Simulation summary

A surface O atom (bonded to 3 Zn, and to Si of the adsorbate; 1.6 Å below the adsorbate-free surface's top heavy atom) beside intact adsorbed SiHCl3 on bare non-crystalline InGaZnO4 (θ = 0.86 nm⁻²) was studied in HSE06 ΔSCF on r2SCAN+rVV10 geometries (remark: its lab check passed, but had no case like this; one small patch, and a learned potential made the glass; partly dissociated, with a bond stretched by over 18%; at best metastable, as a reacted form is lower), where its core-level O 1s binding energy (from the vacuum level of the adsorbate-free surface, calibrated to one measured line) equals 537.66 eV and its core-level O 1s binding-energy shift (relative to the substrate's own line) equals 1.61 eV.
Within ωB97M-V//ωB97X-D3(BJ), gaseous GaH2Me (name: dihydrido(methyl)gallium) is found to have a change in the cation's energy on relaxing from the neutral's geometry of -1.05 eV.
Within RPBE//rev-vdW-DF2, the surface reaction NH3(ads) + O(ads) → NH2(ads) + OH(ads) on Co(0001) (remark: a lower minimum lies just before the saddle) is found to have an activation barrier from the separately adsorbed reactants of 0.96 eV.
Within PBEsol, CoSn-type RhPb (remark: not checked against measurements; the lattice has imaginary phonons at 295 K in one or more functionals) is found to have a Fermi surface area summed over both spins of 20.0 Å⁻², a mean Fermi velocity of 7.99 ×10⁵ m/s and a density of states at the Fermi level of 0.338 states/(eV atom).
Random substitution of tungsten by phosphorus in wolfram (Im-3m, no. 229) (concentration of 6.0 per 100 host sites) was studied in r2SCAN on PBEsol geometries, where its density of states at the Fermi level equals 0.43 states/(eV atom).
AlH2(N(CH3)2)* → AlH(N(CH3)2)* + H* on Al/Co-terminated CoAl(110) was studied in rev-vdW-DF2 (remark: this method missed its lab check), where its activation barrier from the adsorbed reactant equals 0.01 eV and its energy of the transition state relative to the gas-phase reactant equals -3.54 eV.
The band of the bend of NH bonded to two Si (the higher in wavenumber of 2 such; one mode per cell) at the reacting site before the step N-H* + SiMe2(NMe2)2 → N-SiMe2(NMe2)* + HNMe2 on β-Si3N4(0001) with 6.0 NH2 and 6.0 NH per nm² (1.5 nm² cell) was studied in rev-vdW-DF2 (remark: not checked against measurements), where its infrared intensity (per cell, field normal to the surface) equals 8.3 km/mol.
Within LAK + defect scattering theory, Rh on Mo's site in MoSi2 (I4/mmm) (remark: not checked against measurements; only the initial slope, as a whole at.% may add far less; may not be converged with the cell's size) is found to have a residual resistivity in the dilute limit (averaged over directions) of 154 μΩ cm per at.%.
Within PBEsol, wurtzite AlN with Zn on 8.33% of the cation sites and Si on 8.33% of the cation sites ((0001) film at -3% biaxial strain, one quasi-random Al40Zn4Si4N48 cell, single domain) (remark: not checked against measurements) is found to have an elastic constant C11 of 420 GPa, an elastic constant C12 of 177 GPa, an elastic constant C13 of 114 GPa, an elastic constant C33 of 435 GPa and an elastic constant C44 of 93 GPa.
Copper diffusing interstitially in vanadium aluminium carbide (P6_3/mmc, no. 194) was studied in PBEsol on r2SCAN geometries (remark: not checked against measurements), where its migration barrier (within the (001) plane) equals 0.72 eV, its upper bound on the migration barrier (in all three dimensions) equals 7.15 eV and its solution energy at the highest saddle (against bulk Cu) equals 2.81 eV.
planar-constrained hexagonal h-Al0.83Sc0.17N with 4.17% of the cations replaced by Y (zero stress, one Al38Sc8Y2N48 special quasirandom structure (SQS)) was studied in PBEsol (remark: not checked against measurements), where its energy relative to the wurtzite phase equals 119.1 meV per formula unit.
the gas-phase reaction GaCl2(OSiH3) → GaCl2 + OSiH3 was studied in a collision-limit estimate on r2SCAN-D4//PBE0-D3(BJ) (remark: not checked against measurements), where its log10 of an upper bound on the high-pressure rate constant in s⁻¹ (200 °C) equals -26.1, its log10 of an upper bound on the high-pressure rate constant in s⁻¹ (300 °C) equals -18.3 and its log10 of an upper bound on the high-pressure rate constant in s⁻¹ (400 °C) equals -12.8.
gaseous Ir(EtCp)(CO)2 (name: dicarbonyl(ethylcyclopentadienyl)iridium) was studied in ωB97X-D3(BJ), where its shortest Ir-C distance (center to ligand) equals 1.860 Å, its longest Ir-C distance (center to ligand) equals 2.292 Å, its C-Ir-C angle equals 89 degrees, its smallest C-Ir-EtCp angle equals 135 degrees and its largest C-Ir-EtCp angle equals 136 degrees.
Within r2SCAN, an extra Cl atom in amorphous Ta4N5 (in one cell, at the most stable site, with nearby atoms Ta 2.40, Ta 2.50, N 2.52, Ta 2.52, N 2.69, N 2.72, Ta 2.82, Ta 2.95 Å away) (remark: a most stable site has a host atom moved to another place, and a lower one may have been missed; a learned potential made the glass) is found to have a Bader charge of Cl of -0.74 e, a rough partial volume of Cl of 6.5 Å³ and a largest displacement of a host atom (one of N) of 1.53 Å.
C on Si's site next to interstitial Ni in diamond cubic Si (Fd-3m) (charge 0, Cs symmetry, local vibrational mode: the 2nd highest of 3 found about its light atoms) was studied in r2SCAN (remark: further local modes may be missing), where its isotope shift of the harmonic wavenumber (¹³C in place of ¹²C at the defect's C) equals -19.1 cm-1 and its isotope shift of the harmonic wavenumber (³⁰Si in place of ²⁸Si at a Si 2.00 Å from the defect's C) equals -1.8 cm-1.
Within r2SCAN+rVV10//rev-vdW-DF2, H* + Ta(CH3)2* → CH4* + Ta(CH3)* on Al-terminated Al3Ta(110) (remark: the same calculation in rev-vdW-DF2 missed its lab check; a lower minimum lies just before the saddle) is found to have an activation barrier from the separately adsorbed reactants of 0.65 eV.
The reaction O-H* + BuCHCH2 → O-(BuCHCH2·H)* (BuCHCH2 = 1-hexene) on a-SiO2 slab with 4.1 surface OH per nm² (1.45 nm² periodic slab model) was studied in ωB97M-V//r2SCAN+rVV10 (remark: r2SCAN+rVV10 missed its lab check on barriers; a higher saddle may lie on the way; an unconfirmed saddle; one patch of a glass that a learned potential made; the slab has a lower form), where its activation barrier (from the adsorbed state) equals 1.81 eV and its transition-state energy (relative to the separated reactants) equals 0.96 eV.
An N atom (in C6H18N3Ti; bonded to 2 C and Ti, and to Ru of the surface; one of 2 alike) of the adsorbed product of the step Ti(NMe2)4 → Ti(NMe2)3* + NMe2* on bare Ru(0001) (coverage 0.99 per nm²) was studied in r2SCAN on r2SCAN+rVV10 geometries (remark: the product may have lower forms), where its Bader charge of N (ground state) equals -1.21 e, its Bader charge of N (with the core hole, counting its charge) equals -1.19 e and its adsorbate's gain of Bader electrons with the core hole (which overstates the charge transfer) equals 0.71.
Within HSE06 on r2SCAN geometries, a Ga atom (bonded to 4 O; 2.42 Å from the defect) at interstitial H (charge -1; as a hydroxyl; nearest metals Ga at 2.4 Å, Ga at 2.5 Å, In at 2.7 Å, Ga at 2.8 Å and In at 3.0 Å) in amorphous In-Ga mixed oxide with a molar In-to-Ga ratio of 3:1 (remark: such values missed their lab check; a learned potential made the glass; it may ionize in a larger cell; metals trap two of the electrons, and in HSE06 such forms are almost never as stable as charge +1; includes a lasting rearrangement of the glass) is found to have a quadrupole coupling C_Q of ⁷¹Ga of 14.8 MHz.
Within PBEsol, Hf0.5Zr0.5O2 (polar orthorhombic Pca2₁) doped with Al on 12.5% of the cation sublattice and charge-balanced by vacancies on 3.12% of O sites (zero stress, one Hf14Zr14Al4O62 special quasirandom structure (SQS)) (remark: a more distorted form of the stress-free polar phase is lower; linear only in small fields) is found to have a mean static permittivity (at fixed strain) of 30.4, a static permittivity along the long axis a (at fixed strain) of 22.1, a static permittivity along b (at fixed strain) of 29.2 and a static permittivity along the polar axis c (at fixed strain) of 39.8.
Within r2SCAN+rVV10//rev-vdW-DF2, CH3N(CH3)CH2C(CH2)O adsorbed on Ni-terminated δ-Ni2Si(100) (axes b < a < c) (remark: the same calculation in rev-vdW-DF2 missed its lab check) is found to have a formation energy (against CH4(g), H2O(g), NH3(g) and H2(g)) of 3.92 eV.
A surface Ir atom (bonded to 9 Ir, and to C of the adsorbate; 0.1 Å above the adsorbate-free surface's top heavy atom) beside reacted ZnMe2 (split into CH3Zn (on Ir) and CH3 (on Ir)) on clean (111) surface of iridium (θ = 0.98 nm⁻²) was studied in r2SCAN+rVV10 (remark: other products may be lower), where its shortest bond length Ir-Ir equals 2.72 Å, its longest bond length Ir-Ir equals 2.77 Å and its bond length Ir-C (to the adsorbate) equals 2.11 Å.
tetragonal (P42/nmc) Hf0.5Zr0.5O2 with Al on 6.25% of the cation sites, Si on 3.12% of the cation sites and compensating vacancies on 1.56% of the O sites (stress-free, one quasi-random Zr15Hf14Al2SiO63 cell) was studied in r2SCAN+rVV10 (remark: not checked against measurements; the tetragonal cell is distorted, and is tetragonal only on average), where its mean optical permittivity equals 4.72.
Within scalar-relativistic r2SCAN, a neutral Ca atom interacting with a neutral Y atom in vacuum (lowest unrestricted SCF solution located) is found to have an expectation value of S² (0.6 Å apart) of 3.75, an expectation value of S² (0.7 Å apart) of 3.76, an expectation value of S² (0.8 Å apart) of 3.76, an expectation value of S² (0.9 Å apart) of 3.76, an expectation value of S² (1 Å apart) of 3.76 and an expectation value of S² (1.1 Å apart) of 8.76.